{"formula": "surface reaction CH₃C(C)CHC(C)CH₃_ads → CH₃C(C)CH_ads + CH₃CC_ads over Ru(0001)", "xc": "r2SCAN+rVV10//rev-vdW-DF2", "remark": "the same calculation in rev-vdW-DF2 missed its lab check", "forward barrier E_a,fwd, referenced to the adsorbed reactant [eV]": 1.51}
{"formula": "MoOI₂(ads) → MoI₂(ads) + O(ads) on the Mo(111) surface", "xc": "rev-vdW-DF2", "remark": "this method missed its lab check; a bond is so stretched that an adsorbate may be little more than its pieces", "forward barrier E_a,fwd, referenced to the adsorbed reactant [eV]": 0.70}